Computed values

alpha-Bi2SeO5, (001)-plane biaxial strain: +1.6%, cell clamped out of plane
functional: PBE+D3(BJ)
calculated lowest direct bandgap: 3.039 eV

barium strontium titanium oxide (Ba2SrTi3O9) [Cm], (001) in-plane biaxial strain of +1%
functional: HSE03
calculated lowest direct bandgap: 3.643 eV

AlBN2 [Pmm2], at 4 gigapascals
functional: PBEsol+D3
calculated lowest direct bandgap: 2.501 eV

cadmium zinc telluride (Cd5ZnTe6) [P3m1]
functional: PBE0@PBE
calculated lowest direct bandgap: 2.284 eV